At the r2SCAN+rVV10 level, adsorbed CO2 on bare amorphous InGaZnO4 (intact molecule, surface coverage 0.86 nm^-2) (remark: one small patch, and a learned potential made the glass; a bond of the surface opens) shows a shortest bond length between an O atom of the adsorbate and an Zn atom of the surface of 2.00 Å, a shortest bond length between an O atom of the adsorbate and an Ga atom of the surface of 1.85 Å, a shortest bond length between an C atom of the adsorbate and an O atom of the surface of 1.30 Å and a largest C-O bond length change upon adsorption of 0.151 Å.
According to r2SCAN, H_O (one H on an O site) in amorphous In-Ga-Zn oxide with In:Ga:Zn = 3:1:1 (q = -1, H–Zn = 1.80 Å, H–In = 1.93 Å, nearest O at 2.59 Å from H) (remark: a learned potential made the glass; this method's wavenumbers just missed their lab check) has a top harmonic frequency among the H vibrations of 1348 cm-1 and a Bader net charge on hydrogen of -0.48 e.
According to HSE06 on r2SCAN+rVV10 geometries, Hf0.5Zr0.5O2:Ge (polar orthorhombic, Pca2_1) with Ge on 6.25% of cation sites and 3.12% of O sites vacant, the vacancies uncompensated (zero stress, single Hf15Zr15Ge2O62 SQS, homogeneous polarization switching via the tetragonal phase) (remark: not checked against measurements; the tetragonal structure is distorted; the reversed state isn't stable) has an E_b to reach the tetragonal phase of 28.3 meV per formula unit.
At the harmonic transition-state theory on RPBE//rev-vdW-DF2 level, SiF3I(ads) → SiF2I(ads) + F(ads) on C54-TiSi2(131) (Si/Ti termination, a < b < c) (remark: DFT didn't follow the whole path) shows a lg(k_fwd/s⁻¹) at 200 °C of 7.7, a lg(k_fwd/s⁻¹) at 300 °C of 8.5, a lg(k_fwd/s⁻¹) at 400 °C of 9.0, a log10 of the backward rate constant in site⁻¹ s⁻¹ at 300 °C and unit coverages of -7.1 and a base-10 logarithm of the reactive sticking coefficient at 300 °C of -8.1.
According to CCSD(T)//PBE0-D3(BJ), the gas-phase reaction SnCl3(NHtBu) → SnCl3(NH2) + Me2C=CH2 (remark: not checked against measurements) has an enthalpy of reaction at 298 K of 73.3 kJ mol⁻¹.
According to r2SCAN+rVV10, Si(OEt)4 adsorbed on fluorinated monoclinic ZrO2(-111), with 18.0 F per nm² (intact molecule, surface coverage 0.75 nm^-2) (remark: the surface is metastable, as it has a lower form; a bond of the surface opens) has a shortest bond length between an O atom of the adsorbate and an Zr atom of the surface of 2.29 Å, a largest C-O bond length change upon adsorption of 0.045 Å, a largest Si-O bond length change upon adsorption of 0.039 Å and a largest Δr(C–C) upon adsorption of -0.010 Å.
At the HSE06 + a hydrogenic model with r2SCAN's band mass level, P substituting for Si in zincblende silicon carbide (remark: this method missed its lab check) shows a (+1/0) CTL above the VBM of 2.19 eV and a (+1/0) CTL below the CBM of 0.04 eV. As measured, SiC (4H, P63mc) has a defect level below the conduction band of 120 meV (for P, donor, cubic site). As measured, SiC (6H, P63mc) has a defect level below the conduction band of 80 meV, or 0.08 eV (for P, donor, hexagonal Si site).
At the transition-state theory on HSE06-D3(BJ)//r2SCAN+rVV10 level, the reaction [C4H12NSi]* + Ru(tmm)(CO)3 → [C4H12NSi]Ru(tmm)(CO)2* + CO (Ru(tmm)(CO)3 = tricarbonyl(trimethylenemethane)ruthenium) at a full inhibitor layer of bis(dimethylamino)dimethylsilane (bound by SiMe2(NMe2)2 + H* → SiC4H12N* + C2H7N; 1.7 per nm²) on a-HfO2 (6.7 OH/nm²) (A = 1.19 nm², P = 10 Pa) (remark: not checked against measurements; an unconfirmed saddle; one patch of a glass that a learned potential made; with estimated vibrations) shows a log₁₀ of the net reaction rate per surface site (s⁻¹) at 150 °C, side reactions ignored of -19.0, a log₁₀ of the net reaction rate per surface site (s⁻¹) at 250 °C, side reactions ignored of -15.5 and a log₁₀ of the net reaction rate per surface site (s⁻¹) at 350 °C, side reactions ignored of -13.0.
According to PBEsol, CsCl-type LiAg [Pm-3m, #221] (remark: not checked against measurements) has a squared free-carrier (Drude) plasma energy of 59.2 eV².
According to HSE06 on r2SCAN geometries, an In atom (bonded to 6 O; 2.59 Å from the defect) at interstitial H (charge +1; as a hydroxyl; nearest metals In at 2.3 Å, Zn at 2.5 Å, In at 2.6 Å, In at 2.6 Å and In at 2.9 Å) in amorphous ternary oxide containing indium and zinc in a mole ratio of 1 to 1 (remark: such values missed their lab check, which had only other elements; a learned potential made the glass) has a ¹¹⁵In quadrupole coupling C_Q (eQV_zz/h) of -203 MHz.
At the rev-vdW-DF2 level, CO2 on (010)-oriented ScSi with a mixed Sc/Si terminating layer (crystal axes chosen so that c < a < b) (remark: the program warned about an electronic state) shows a closest O(ads)–Sc(surf) contact of 2.24 Å, a closest C(ads)–Si(surf) contact of 1.85 Å, a closest C(ads)–Sc(surf) contact of 2.58 Å and a length of the O–C bond in the adsorbed state of 1.37 Å.
At the r2SCAN-D4//ωB97X-D3(BJ) level, the gas-phase silylation reaction AlH(CH3)2 + SiHCl3 → Al(SiCl3)(CH3)2 + H2 (remark: not checked against measurements) shows a ΔH‡(298 K) relative to separated reactants on the singlet surface of 67.1 kJ mol⁻¹.
At the RPBE level, an O vacancy near the interface of orthorhombic Hf0.5Zr0.5O2(100) on amorphous Al2O3 (0.0 Å into the amorphous Al2O3 from interface 1, total charge 0, reaction: among the atoms of the O vacancy + H2, a step that breaks Al-H and Al-H and forms Zr-H and Hf-H) (remark: one path at one site in one model; a more direct path may be much lower; a higher saddle may be missing; more than one step, with one saddle converged; not checked against measurements) shows an E_TS − E_IS of 1.03 eV.
At the r2SCAN+rVV10 level, the reaction AsH3(g) → AsH2* + H* (dissociative adsorption) at the two atoms of one dimer (bare Si and bare Si) on clean Si(001)-(2×1) with one subsurface P atom just below the reaction site (2.36 nm² simulation cell) shows a bond distance of the new As-Si bond in the product state of 2.38 Å and a bond distance of the new H-Si bond in the product state of 1.49 Å.
According to rev-vdW-DF2, SiMe3F adsorbed on bare W(110) (intact molecule, surface coverage 0.88 nm^-2) (remark: the same calculation in r2SCAN+rVV10 missed its lab check) has a binding energy to the surface (negative if bound) of -0.54 eV.
At the HSE06 (partly with r2SCAN force constants) + T-matrix and Boltzmann transport level, Cd on In's site in zinc-blende InP [F-43m] (charge -1, no free-carrier scattering, 1e20 defects/cm³) (remark: the same calculation in r2SCAN missed its lab check on dopants that give free carriers) shows an average phonon-defect scattering rate at 0.5 THz due to the mass difference only of 2e-05 ns⁻¹, an average phonon-defect scattering rate at 1 THz due to the mass difference only of 0.00046 ns⁻¹, an average phonon-defect scattering rate at 1.5 THz due to the mass difference only of 0.0048 ns⁻¹, an average phonon-defect scattering rate at 2 THz due to the mass difference only of 0.042 ns⁻¹ and an average phonon-defect scattering rate at 3 THz due to the mass difference only of 0.063 ns⁻¹.
According to r2SCAN, molybdenum [Im-3m, #229] (stretched along [111] with all other stress components relaxed to a constant 8 GPa hydrostatic pressure, stress and strain in excess of their hydrostatic values) has a d(Mo–Mo) (most elongated Mo–Mo bond, tensile strain ε = 27.5%) of 3.447 Å.
According to rev-vdW-DF2, Sc substituting for one Si atom in the top layer of the Ni/Si-terminated NiSi(111) surface (unit cell with b < a < c) (remark: this method missed its lab check on pure metals) has a substitutional formation energy E_form (Sc supplied by solid scandium, Si removed to solid silicon) of -0.95 eV and an energy change on moving the impurity to this site from an equivalent site 4.9 Å below the surface of -1.00 eV.
According to ωB97X-D3(BJ), the homogeneous gas-phase protolytic reaction between WO2Cl2 and HCOOH producing WO2(HCOO)Cl and HCl has an entropy of activation at 298 K and 1 bar (singlet pathway, from separated reactants) of -160.4 J/(mol K) and a zero-point energy correction to the activation enthalpy from separated reactants (singlet pathway) of -6.7 kJ mol⁻¹.
According to LAK on r2SCAN geometries, an O atom (bonded to 3 In and 1 Ga; 3.98 Å from the defect) at interstitial H (charge -1; as a hydroxyl; nearest metals In at 2.6 Å, In at 2.6 Å, In at 2.7 Å, Ga at 2.8 Å and Ga at 2.9 Å) in amorphous ternary oxide containing indium and gallium in a mole ratio of 3 to 1 (remark: such values missed their lab check; a learned potential made the glass; it may ionize in a larger cell; metals trap two of the electrons, and in HSE06 such forms are almost never as stable as charge +1) has a ¹⁷O quadrupole coupling constant (C_Q) of -2.26 MHz.
According to r2SCAN+rVV10, one H2O molecule in amorphous Y2O3 (at one cell's lowest site, centred 2.11 Å from the nearest atom of the undisturbed glass, closest contact H to O 1.58 Å, at rest) (remark: a learned potential made the glass; bonds of the glass change; for the intact gas, which may also react with the glass) has a net AIM charge on the molecule of -0.09 e, a bond length (maximum over the molecule's bonds) of 1.011 Å, a max. atomic displ. (host atoms) of 0.96 Å, a strain energy of the glass network of 0.61 eV and a strain energy not recovered on removing the gas of 0.06 eV.
At the r2SCAN-D4/SMD//B3LYP-D4 level, Si–Si bond rupture in aqueous medium with OH⁻ as the etching species (silicon represented by the cluster Si(SiH3)3–SiH3) (3 additional explicit water molecules, 1 M etchant, direct pathway without adduct formation) (remark: this method missed its lab check) shows a Gibbs free energy barrier at 25 °C (largest rise from the reactants or any preceding minimum) of 69.1 kJ mol⁻¹ and a log10 k (Eyring, per bond, k in s⁻¹, 25 °C, 1 M etchant) of 0.7.
At the RPBE on r2SCAN geometries level, Mo on Ti's site in Ti5Si3 [P63/mcm] (the lowest of the inequivalent sites) (remark: not checked against measurements) shows a dissolution energy of Mo with elemental bulk Mo and Ti as reference states of 0.14 eV.
According to HSE06 + transition-state theory with a kT/h prefactor, an O vacancy near the SiO2/Si0.75Ge0.25(001) interface, Si0.75Ge0.25 coherently strained to Si (0.9 Å into the Si0.75Ge0.25 from interface 1, total charge 0, reaction: Si-Si + H2O → Si-OH + H-Si) (remark: one path at one site in one model; not checked against measurements) has a log10(k_f/s⁻¹) with zero-point energy correction at 125 °C of 2.5, a log10(k_f/s⁻¹) with zero-point energy correction at 400 °C of 7.0, a log10(k_rev/s⁻¹) with zero-point energy correction at 125 °C of -6.9 and a log10(k_rev/s⁻¹) with zero-point energy correction at 400 °C of 1.5.